Calculated properties

With DFT (r2SCAN), we obtain for a neutral W vacancy (next to 8 W) in TiW7 (Im-3m) (32-atom cell, W-rich) a defect formation energy of 4.7 eV.

Calculations on Ni substituting for Nb in KNbO3 (P4mm) (25% Ni) with DFT (r2SCAN) yield an a-axis length of 3.943 Å, a c-axis length of 3.943 Å, an avg. dopant–NN distance (6 neighbors) of 1.943 Å and a relative variation of the volume per atom of -5.505 %.

Calculations on a substitutional Se impurity at the Sb site (SeSb) (site 2 of 4) in Al$_{2}$GaPSb$_{2}$ (P1) (substitution level 1/8) with DFT (r2SCAN) yield a calculated widest DOS gap near the Fermi level E$_{F}$ of 0.796 eV and a calculated E$_{gap}$ (HOMO-LUMO) of 0.000 eV.

With HSE06+D3, we obtain for a 2D slab of Zr$_{3}$S$_{3}$Se$_{2}$Te (Cm) (layer count 2) a calculated E$_{g}$ of 0.6 eV.